Compound; Symmetry; Method; Remark; Result
SrCoZn6 intermetallic; P4/mmm, No. 123; PBEsol; -; "elastic modulus C13 58.36 GPa; elastic modulus C33 99.08 GPa; elastic modulus C44 6.97 GPa; highest spin moment of any atom 0.658 Bohr magnetons; Poisson's ratio from the Hill-averaged bulk and shear moduli 0.403; isotropic aggregate V_P 3.695 km s⁻¹"
WCo2Cu intermetallic; I4/mmm, No. 139; HSE06; doubtful: a missing or small moment may come from starting with too little spin, or none; near-Fermi-level density of states (DOS, window half-width ≈ 0.2 eV) 0.392 states/eV per atom